Computed values

IrH(CO)4 + HI → IrI(CO)4 + H2 (gas-phase protonolysis) | ωB97X-D3(BJ) | Ir-H distance (reacting bond in the first reactant): 1.62 Å | Ir-H Mayer bond order (reacting bond in the first reactant): 0.76 | Hirshfeld charge on the Ir in the first reactant: -0.02 e | H-I distance (reacting bond in the second reactant): 1.61 Å | H-I Mayer bond order (reacting bond in the second reactant): 0.99
gas-phase ligand exchange Ir(Me-amd)(CO)2 + AlH3 → IrH(CO)2 + AlH2(Me-amd), Me-amd: N,N'-dimethylacetamidinate | ωB97X-D3(BJ) | Ir-H distance (new bond in the first product): 1.54 Å | Ir-H Mayer bond order (new bond in the first product): 0.97 | Hirshfeld charge on the Ir in the first product: -0.01 e | Al-N distance (new bond in the second product): 1.93 Å | Al-N Mayer bond order (new bond in the second product): 1.31 | Hirshfeld charge on the Al in the second product: 0.39 e